First-principles data

tungsten disilicide (space group I4/mmm), [100](011) slip, between atomic planes 0.98 Å apart; RPBE on r2SCAN geometries (remark: not checked against measurements); unstable SFE with out-of-plane relaxation only: 1922 mJ/m²
freestanding (110) film of cubic-phase CeO2 (fluorite, space group Fm-3m) with a thickness of 7 cation layers, bare; LDA on r2SCAN+rVV10 geometries (remark: not checked against measurements); E_surf (mean of both faces): 1.35 J m⁻²; energy relative to the bulk cubic (fluorite, Fm-3m) phase: 500.3 meV per cation; abs. face-to-face vacuum-level offset: 0.00 eV
low-density amorphous structure of InGaZnO4 at 5.24 grams per cubic centimetre, O atom (bonded to 1 In, 1 Ga and 1 Zn; to 1 In, 1 Ga and 2 Zn without the defect; 2.75 Å from the defect) at an O vacancy holding one H (charge -1; as H on metal; the missing O was bonded to 1 In, 2 Ga and 1 Zn; nearest metals Zn at 1.6 Å, In at 2.0 Å, Ga at 2.3 Å, In at 3.2 Å and Ga at 3.4 Å); r2SCAN (remark: not checked against measurements; a learned potential made the glass; it may ionize in a larger cell; metals trap two of the electrons, and in HSE06 such forms are almost never as stable as charge +1; without the cell's charged background, about 0.2 eV higher per unit of positive charge; with the core hole its sign may differ); O 1s BE shift (initial state only) vs. mean O BE of the defect-free film: -0.22 eV; ΔE_B(O 1s, initial state) with respect to the same site in the defect-free cell: -0.53 eV
titanium aluminide (space group P4/mmm), freestanding nanowire (growth direction [001], diameter 0.95 nm), indices of the four-atom cell, 18 atoms per repeat, as Al9Ti9; r2SCAN (remark: magnetic here, unlike the bulk, perhaps spuriously); mean relative bond-length change Δd/d_0 on relaxing the ideal bulk-truncated structure: -2.0 %; maximum internuclear distance across the wire: 8.5 Å